{"formula": "SiBr(CH3)2(a) → SiBrCH3(a) + CH3(a) on the tungsten (110) surface", "xc": "optB88-vdW//rev-vdW-DF2", "remark": "the same calculation in rev-vdW-DF2 missed its lab check", "forward activation barrier from the adsorbed reactant [eV]": 0.47}
{"formula": "tungsten carbide (WC)", "sg": "P-6m2, no. 187", "case": "tin diffusing by the vacancy mechanism, on the W sublattice, in a pair with one W vacancy", "xc": "optB86b-vdW on r2SCAN geometries", "remark": "not checked against measurements", "Eb(solute–vacancy), with Eb > 0 for attraction [eV]": 0.85}